DFT results

## YSc$_{5}$AlN$_{7}$ (No. 8)
DFT (r2SCAN) results
unit-cell parameter a: 13.93 angstrom
cell parameter along the b axis: 3.186 angstrom
lattice constant c: 7.821 angstrom

## La$_{2}$NiSb(010) slab (No. 62), film 11.2 angstroms in thickness
DFT (r2SCAN) results
work function φ: 3.10 eV

## CdHg$_{2}$Te$_{3}$ (No. 25), neutral interstitial Hg (Hg$_{\mathrm{i}}$), 24-site supercell, all Δμ = 0 relative to the elemental phases
DFT (r2SCAN) results
formation energy E$_{f}$: 1.38 eV

## CsPb$_{2}$F$_{5}$(100) slab (No. 139), film 9.4 angstroms in thickness
DFT (r2SCAN) results
remark: doubtful: the cells may differ in a second way, such as a distortion that only some of them made, so their differences needn't come from the stated change
CBM depth below vacuum: 1.00 eV